Computed values

At the r2SCAN+rVV10 level, a top Sn atom (originally bonded to 5 O) carrying 1 tfac (the surface has 1 H on its O atoms; tfac = trifluoroacetylacetonate) on (110) face of rutile SnO2 without adsorbates (lateral cell area of 1.29 nm²) (remark: sensitive to the slab's thickness) shows a Bader charge on Sn of 2.63 e, a combined Bader charge of the ligands of -0.71 e, an outward shift of the Sn atom of 0.11 angstrom, a shortest tin–surface bond length of 2.04 angstrom and a number of unbroken bonds between the Sn atom and the surface of 5.